Calculated properties

Crystal, Symmetry, Method, Mean distance from the Zr site to its 2 nearest neighbours [Å]
K2ZrCl2I4, "C2/m, no. 12", r2SCAN, 2.449